First-principles data

GGA-PBEsol predicts that diffusion of the Si vacancy along the coincidence interface of tetragonal MoSi2(110) with N-terminated WC-type TaN(0001) (matched at 4:9 surface cells, rotated by 0.1°, TaN strained by 2.8% and 2.5%) (remark: the same calculation in r2SCAN missed its lab check; an idealized interface) has a migration barrier in the easiest direction minus the bulk's, plus the segregation energy of -0.38 eV. RPBE predicts that interstitial N diffusion along the Σ3 (111)[11̄0] symmetric tilt boundary of CsCl-type IrAl (remark: not checked against measurements) has a migration barrier in the easiest direction minus the bulk's, plus the segregation energy of -1.76 eV.